Calculated properties

According to transition-state theory on optB88-vdW//r²SCAN+rVV10 (no better than guessing on published processes), the initial uptake of MoCl5 after the inhibitor ethanol (100 Pa; a layer with a one-molecule gap in each cell wherever it stays) on bare Mo(110) versus AlN(0001), with NH2 on three in four of the top Al atoms and NH3 on the rest (at 10 Pa precursor) (remark: r2SCAN+rVV10 missed its lab check on sticking probabilities; first steps on ideal surfaces, not a film's selectivity; this approach missed its lab check on selectivity; uptake on AlN may be too low; uptake on Mo(110) is rough) has a base-10 logarithm of the uptake rate on Mo(110) relative to AlN at 250 °C of 2.9, a base-10 logarithm of the uptake rate on Mo(110) relative to AlN at 400 °C of 3.4 and a base-10 logarithm of the uptake rate on Mo(110) relative to AlN at 550 °C of 3.6.